{"compound": "interstitial H near the interface of amorphous SiO₂ on amorphous InGaZnO₄ (model 2)", "system": "3.5 Å into the amorphous InGaZnO4 from interface 2, bonded to 1 O at charge +1, bonded to 1 Ga + 1 In at charge -1", "method": "HSE06", "remark": "one site in one model; one charge is only metastable; not converged with the cell's size; its depth differs with its charge; this method missed its lab check", "Fermi level above the amorphous InGaZnO₄ VBM at which charge states +1 and -1 have equal formation energy [eV]": 3.68, "conduction band minimum of amorphous InGaZnO₄ minus the (+1/-1) charge transition level [eV]": -1.05, "Fermi level above the amorphous SiO₂ VBM at which charge states +1 and -1 have equal formation energy [eV]": 4.42, "conduction band minimum of amorphous SiO₂ minus the (+1/-1) charge transition level [eV]": 3.05}